Simulation summary

| compound | case | method | signed vertical distance of I above the clean slab's top atoms [Å] | shift of I from its lattice site [Å] | nearest I–Ti separation [Å] | nearest I–Si separation [Å] | Bader charge on I [e] | maximum atomic displacement d_max in the host [Å] |
|---|---|---|---|---|---|---|---|---|
| substitutional I at the Si site 3.4 Å below the Si/Ti-terminated TiSi(210) surface | axes b < c < a | rev-vdW-DF2 | -3.22 | 0.23 | 2.59 | 2.71 | -0.96 | 0.26 |